DFT results

LDA run on hexagonal Ir3Co11 (space group P-6m2), gold on the cobalt site (Au_Co) (site 5 of 6), 9.09% Au-doped finished: DOS within ~0.4 eV of E_F = 1.265 states/eV per atom, spin polarization near the Fermi level = -17.06 %, cell spin magnetic moment = 14.54 μ_B, maximum local spin moment = 1.583 μ_B
PBEsol run on cubic WCr2 (space group Fd-3m), titanium on the chromium site (Ti_Cr), 1/16 substitution finished: DOS within ~0.4 eV of E_F = 1.252 states/eV per atom
HSE06 run on L21 MnCo2Si, lithium on the cobalt site (Li_Co), 1/16 substitution finished: DOS within ~0.4 eV of E_F = 0.198 states/eV per atom, spin polarization near the Fermi level = 51.62 %, cell spin magnetic moment = 42.05 μ_B, maximum local spin moment = 3.569 μ_B
r²SCAN run on monoclinic MnNi4Si4Ge2 (space group C2) finished: DOS within ~0.4 eV of E_F = 0.351 states/eV per atom, spin polarization near the Fermi level = -10.67 %, maximum local spin moment = 4.089 μ_B, enthalpy of mixing ΔH_mix from the I-42m end members MnNi4Ge6 and MnNi4Si6 = 5.162 meV atom⁻¹
WC run on tetragonal Mg4GaSn3 (space group P4/mmm), neutral tin self-interstitial (Sn_i), 32 atoms/cell (remark: doubtful) finished: DOS within ~0.4 eV of E_F = 0.431 states/eV per atom
BEEF-vdW run on trigonal LuPdSn (space group P31m) finished: DOS within ~0.4 eV of E_F = 0.420 states/eV per atom
r²SCAN+rVV10 run on triclinic Ta2W2Se5Te3 (space group P1), neutral tungsten vacancy defect (Vac_W) (next to 3 Se and 3 Te), 24 atoms/cell finished: DOS within ~0.4 eV of E_F = 0.330 states/eV per atom
PBEsol run on rutile VO2 (space group P42/mnm), Pb substituting for V, 1 in 8 finished: DOS within ~0.4 eV of E_F = 0.489 states/eV per atom, spin polarization near the Fermi level = 53.99 %, cell spin magnetic moment = 6.242 μ_B, maximum local spin moment = 0.924 μ_B
HSE06 run on Ni2AgAl3 (space group P3m1) finished: DOS within ~0.4 eV of E_F = 0.326 states/eV per atom
r²SCAN run on tetragonal La2SnGe2 (space group P4/mbm), lead on the tin site (Pb_Sn), 1/6 substitution finished: DOS within ~0.4 eV of E_F = 0.429 states/eV per atom
HSE03 run on FeGe2 (space group I4/mcm), Os substituting for Fe, 1 in 8 finished: DOS within ~0.4 eV of E_F = 0.246 states/eV per atom, spin polarization near the Fermi level = 29.03 %, cell spin magnetic moment = 16.34 μ_B, maximum local spin moment = 2.933 μ_B
PBEsol run on tetragonal U2RuC2 (space group I4/mmm), oxygen on the carbon site (O_C), 1/10 substitution finished: DOS within ~0.4 eV of E_F = 1.537 states/eV per atom, spin polarization near the Fermi level = 28.24 %, cell spin magnetic moment = 5.644 μ_B, maximum local spin moment = 0.639 μ_B
vdW-DF-cx run on monoclinic LaYCo2 (space group C2), zinc on the cobalt site (Zn_Co) (site 1 of 2), 1/14 substitution finished: DOS within ~0.4 eV of E_F = 1.217 states/eV per atom
r²SCAN run on rhombohedral HfCoPtIn (space group R3m), neutral hafnium on the cobalt site (Hf_Co), 32 atoms/cell finished: DOS within ~0.4 eV of E_F = 0.362 states/eV per atom, spin polarization near the Fermi level = -2.86 %, cell spin magnetic moment = 1.343 μ_B, maximum local spin moment = 1.682 μ_B
LDA (VWN) run on cubic Ca3InO (space group Pm-3m), sodium on the calcium site (Na_Ca), 16.7% Na-doped finished: DOS within ~0.4 eV of E_F = 0.512 states/eV per atom
HSE12s run on tetragonal Y2ZnAl (space group P4/mmm), neutral yttrium vacancy defect (Vac_Y), 32 atoms/cell finished: DOS within ~0.4 eV of E_F = 0.566 states/eV per atom